DFT results

Compound; Symmetry; System; Functional; Remark; Result
ScTiAg4; P4/mmm; (101) surface, 12.8 Å film; r2SCAN; -; work function 4.25 eV
Bi2Ba2O2Te3 (010); C2/m; t_film = 8.7 Å; LDA; -; ionization potential 4.41 eV
Ge5Si7; Pm; Sb on the Ge site (site 1 of 5), 1 out of 10; PBEsol; -; substitution energy 0.95 eV
PbLa2Ge2; P4/mbm; -; r2SCAN; -; energy of formation -0.87 eV per atom
SnBeSb2; -; (110)-oriented slab, thickness t ≈ 11 Å (ordered-cell indices), Bi substitution at the outermost Sb sites; r2SCAN; -; work function 4.30 eV
Ru2TaGe; -; (100)-oriented slab, thickness t ≈ 8 Å (ordered-cell indices), Fe substitution at the outermost Ru sites; r2SCAN; doubtful; work function 4.33 eV
Zr2N (001); I41/amd; t_film = 4.8 Å; r2SCAN; -; surface energy 1.71 J/m²
TcAg2I6; R-3; neutral vacant Ag site, pure-element reservoirs, 36-atom supercell; HSE06; doubtful: it includes the strain energy of another functional's geometry; defect formation energy 0.63 eV
SnPb4Se2Te3; Cm; -; HSE06; -; calculated smallest direct gap 0.876 eV
Sn6Rh4Ba (001); I-42m; t_film = 14.4 Å; optB88-vdW; doubtful: it includes the strain energy of another functional's geometry; surface energy 0.85 J/m²
Mn2Ga5; P4/mbm; (100) surface, 13.0 Å film; HISS; doubtful; work function 4.05 eV
CuCa3N2O; P4/mmm; -; PBEsol; -; lowest optical phonon at the zone centre (negative if imaginary) 134.4 cm⁻¹